DFT results

| formula | space group | method | result |
|---|---|---|---|
| Nb6TeS | Pm-3 | PET-OMAD-S (machine-learned potential) | VRH shear modulus G 70.66 GPa; modulus of elasticity (Hill average) 185.8 GPa; maximum phonon frequency at Γ (simulation cell) 259.2 1/cm; VRH Poisson's ratio 0.315; polycrystalline longitudinal elastic wave velocity vl 5.453 km s⁻¹; speed of sound (shear waves, polycrystal) 2.836 km s⁻¹ |
| Ba3P2O2Se6 | No. 164 | r2SCAN | VRH shear modulus G 11.91 GPa; modulus of elasticity (Hill average) 31.59 GPa; second-order elastic constant C11 36.43 GPa; second-order elastic constant C12 23.31 GPa; second-order elastic constant C13 20.66 GPa; second-order elastic constant C33 85.04 GPa |
| ordered Zn0.375Cd0.625Se0.125Te0.875 | No. 25 | Stillinger-Weber (force field) | VRH shear modulus G 21.57 GPa; modulus of elasticity (Hill average) 56.39 GPa; maximum phonon frequency at Γ (simulation cell) 285.0 1/cm; mixing energy relative to Zn8SeTe7 and Cd8SeTe7 in the Pmm2 structure 11.50 meV/atom; VRH Poisson's ratio 0.307; polycrystalline longitudinal elastic wave velocity vl 3.655 km s⁻¹ |
| Sr3Au2Sn4 | No. 12 | MACE-MPA-0 (machine-learned potential) | VRH shear modulus G 19.66 GPa; modulus of elasticity (Hill average) 50.67 GPa; VRH Poisson's ratio 0.289; polycrystalline longitudinal elastic wave velocity vl 3.049 km s⁻¹; speed of sound (shear waves, polycrystal) 1.662 km s⁻¹; elastic Debye temperature θD 178.9 K |
| Ni6SiS2 | No. 107 | MACE-MPA-0 (machine-learned potential) | VRH shear modulus G 52.45 GPa; modulus of elasticity (Hill average) 139.6 GPa; second-order elastic constant C11 190.8 GPa; second-order elastic constant C12 94.72 GPa; second-order elastic constant C13 113.0 GPa; second-order elastic constant C33 224.6 GPa |
| Zr2Zn3 | No. 43 | PET-OMat-S (machine-learned potential) | VRH shear modulus G 48.95 GPa; modulus of elasticity (Hill average) 126.6 GPa; VRH Poisson's ratio 0.293; polycrystalline longitudinal elastic wave velocity vl 4.891 km s⁻¹; speed of sound (shear waves, polycrystal) 2.647 km s⁻¹; elastic Debye temperature θD 335.6 K |
| PtAg5 | No. 189 | EAM (force field) | VRH shear modulus G 38.57 GPa; modulus of elasticity (Hill average) 104.6 GPa; second-order elastic constant C11 182.4 GPa; second-order elastic constant C12 104.2 GPa; second-order elastic constant C13 77.13 GPa; second-order elastic constant C33 210.0 GPa |
| ScInGa2Al3N7 | Cm | MACE-MPA-0 (machine-learned potential) | VRH shear modulus G 76.91 GPa; modulus of elasticity (Hill average) 198.7 GPa; maximum phonon frequency at Γ (simulation cell) 745.0 1/cm; mixing energy relative to ScGa3Al3N7 and ScIn3Al3N7 in the Cm structure 0.577 meV/atom; VRH Poisson's ratio 0.292; polycrystalline longitudinal elastic wave velocity vl 7.475 km s⁻¹ |
| K3H2F | No. 71 | PET-MAD-S 1.6 (machine-learned potential) | VRH shear modulus G 13.96 GPa; modulus of elasticity (Hill average) 33.86 GPa; VRH Poisson's ratio 0.213; polycrystalline longitudinal elastic wave velocity vl 4.563 km s⁻¹; speed of sound (shear waves, polycrystal) 2.756 km s⁻¹; elastic Debye temperature θD 329.7 K |
| PdAu5InSb | No. 38 | MACE-MPA-0 (machine-learned potential) | VRH shear modulus G 11.46 GPa; modulus of elasticity (Hill average) 33.17 GPa; maximum phonon frequency at Γ (simulation cell) 126.0 1/cm; mixing energy relative to Pd6InSb and Au6InSb in the P-6m2 structure -11.74 meV/atom; VRH Poisson's ratio 0.448; polycrystalline longitudinal elastic wave velocity vl 2.885 km s⁻¹ |
| Co4Cu3PtNi6 | No. 1 | EAM (force field) | VRH shear modulus G 71.98 GPa; modulus of elasticity (Hill average) 190.1 GPa; maximum phonon frequency at Γ (simulation cell) 307.9 1/cm; mixing energy relative to Co2Pt2Ni3 and Co2Cu2Ni3 in the C2/m structure -8.353 meV/atom; VRH Poisson's ratio 0.321; polycrystalline longitudinal elastic wave velocity vl 5.156 km s⁻¹ |
| ordered Hg0.4Zn0.6Se0.8Te0.2 | No. 160 | PBEsol | VRH shear modulus G 19.86 GPa; modulus of elasticity (Hill average) 53.18 GPa; second-order elastic constant C11 83.73 GPa; second-order elastic constant C12 39.66 GPa; second-order elastic constant C13 37.52 GPa; second-order elastic constant C33 99.07 GPa |
| Pd2CuIn | No. 156 | PET-MAD-S 1.6 (machine-learned potential) | VRH shear modulus G 35.65 GPa; modulus of elasticity (Hill average) 97.55 GPa; second-order elastic constant C11 144.6 GPa; second-order elastic constant C12 99.33 GPa; second-order elastic constant C13 106.3 GPa; second-order elastic constant C33 224.7 GPa |
| SrCaIr3Rh | No. 160 | PET-MAD-S 1.6 (machine-learned potential) | VRH shear modulus G 53.67 GPa; modulus of elasticity (Hill average) 143.5 GPa; maximum phonon frequency at Γ (simulation cell) 207.5 1/cm; mixing energy relative to Sr2Ir3Rh and Ca2Ir3Rh in the R-3m structure 12.86 meV/atom; VRH Poisson's ratio 0.337; polycrystalline longitudinal elastic wave velocity vl 4.233 km s⁻¹ |
| Sc2InN3 | No. 139 | PET-OMat-S+D3(BJ) (machine-learned potential) | VRH shear modulus G 126.4 GPa; modulus of elasticity (Hill average) 310.0 GPa; VRH Poisson's ratio 0.226; polycrystalline longitudinal elastic wave velocity vl 7.837 km s⁻¹; speed of sound (shear waves, polycrystal) 4.662 km s⁻¹; elastic Debye temperature θD 676.2 K |
| Fe9Se7S | No. 216 | SevenNet-l3i5 (machine-learned potential) | VRH shear modulus G 16.37 GPa; modulus of elasticity (Hill average) 45.40 GPa; maximum phonon frequency at Γ (simulation cell) 345.2 1/cm; mixing energy relative to Fe9Se8 and Fe9S8 in the Fm-3m structure 7.613 meV/atom; VRH Poisson's ratio 0.387; polycrystalline longitudinal elastic wave velocity vl 3.665 km s⁻¹ |
| Mg3Y2Co2 | Cmmm | PET-OMat-S (machine-learned potential) | VRH shear modulus G 27.57 GPa; modulus of elasticity (Hill average) 69.50 GPa; VRH Poisson's ratio 0.261; polycrystalline longitudinal elastic wave velocity vl 4.592 km s⁻¹; speed of sound (shear waves, polycrystal) 2.613 km s⁻¹; elastic Debye temperature θD 310.2 K |
| Y2TaNbO8 | C2 | SevenNet-0 (machine-learned potential) | VRH shear modulus G 58.62 GPa; modulus of elasticity (Hill average) 154.0 GPa; maximum phonon frequency at Γ (simulation cell) 777.8 1/cm; VRH Poisson's ratio 0.314; polycrystalline longitudinal elastic wave velocity vl 5.850 km s⁻¹; speed of sound (shear waves, polycrystal) 3.048 km s⁻¹ |
| PdSnS4 | No. 2 | rev-vdW-DF2 | VRH shear modulus G 25.56 GPa; modulus of elasticity (Hill average) 64.49 GPa; VRH Poisson's ratio 0.261 |
| ordered ZnGeSb1.5As0.5 | No. 5 | MACE-MPA-0 (machine-learned potential) | VRH shear modulus G 17.67 GPa; modulus of elasticity (Hill average) 47.35 GPa; maximum phonon frequency at Γ (simulation cell) 221.3 1/cm; mixing energy relative to ZnGeAs2 and ZnGeSb2 in the I-42d structure 8.184 meV/atom; VRH Poisson's ratio 0.340; polycrystalline longitudinal elastic wave velocity vl 3.691 km s⁻¹ |
| HHgOF | No. 31 | SevenNet-0+D3(BJ) (machine-learned potential) | VRH shear modulus G 12.65 GPa; modulus of elasticity (Hill average) 35.74 GPa; VRH Poisson's ratio 0.412; polycrystalline longitudinal elastic wave velocity vl 3.289 km s⁻¹; speed of sound (shear waves, polycrystal) 1.270 km s⁻¹; elastic Debye temperature θD 184.6 K |
| TaMo3CN | No. 44 | MACE-MPA-0 (machine-learned potential) | VRH shear modulus G 73.03 GPa; modulus of elasticity (Hill average) 198.2 GPa; VRH Poisson's ratio 0.357; polycrystalline longitudinal elastic wave velocity vl 5.505 km s⁻¹; speed of sound (shear waves, polycrystal) 2.594 km s⁻¹; elastic Debye temperature θD 373.4 K |
| Ba2Sb2As3P | P1 | MACE-MPA-0 (machine-learned potential) | VRH shear modulus G 14.74 GPa; modulus of elasticity (Hill average) 38.04 GPa; maximum phonon frequency at Γ (simulation cell) 257.8 1/cm; mixing energy relative to BaSbAs2 and BaSbP2 in the C2/m structure 7.514 meV/atom; VRH Poisson's ratio 0.291; polycrystalline longitudinal elastic wave velocity vl 3.070 km s⁻¹ |
| Rb2K2Mg4BiSb3 | No. 107 | PBEsol | VRH shear modulus G 13.91 GPa; modulus of elasticity (Hill average) 34.53 GPa; maximum phonon frequency at Γ (simulation cell) 261.6 1/cm; mixing energy relative to RbKMg2Bi2 and RbKMg2Sb2 in the P4mm structure 0.691 meV/atom; VRH Poisson's ratio 0.241; polycrystalline longitudinal elastic wave velocity vl 3.240 km s⁻¹ |